DFT results

## one Re atom on free-standing monolayer 1T-PtSe2 with one Pt vacancy, at its deepest site
r²SCAN+rVV10 results
remark: a much deeper state that heals the lattice may be missing; a lower state that displaces an atom of the sheet isn't counted
height above the mid-plane of the sheet: 0.76 Å
QTAIM charge of Re: 0.93 e
μ_Re (Hirshfeld): 0.68 μ_B
total magnetic moment: 1 μ_B
shortest rhenium–selenium distance: 2.35 Å

## Sr adatom on a free-standing 1T-ZrS₂ monolayer containing a single top-layer S vacancy, adatom binding site reached from the lower side
r²SCAN+rVV10 results
remark: this method missed its lab check
height above the mid-plane of the sheet: -3.17 Å